Ag1 B1 S2 (C2/c), -1% equibiaxial strain in (001)
functional: HSE06+D3
wavenumber of the lowest-lying optical phonon at the Brillouin zone centre (negative if imaginary): 48.86 1/cm

Hf2 S2 Se4 Sn1 (P3m1), +2% strain along the [11-20] axis, no transverse cell relaxation
functional: rVV10
wavenumber of the lowest-lying optical phonon at the Brillouin zone centre (negative if imaginary): 16.67 1/cm